TASK run on GaAlCuAgSe4 (space group Pm) finished: average electron effective mass = 0.16 m0
r2SCAN+D3(BJ) run on Bi2Sb4SeTe8 (space group C2/m), sheet, 2 layers finished: average electron effective mass = 0.11 m0
r²SCAN run on ZrSr3Ba3O8 (space group C2/m) finished: average electron effective mass = 0.63 m0
r2SCAN+rVV10 run on ordered Cd0.8Hg0.2S0.8Se0.2 (space group Cm) finished: average electron effective mass = 0.11 m0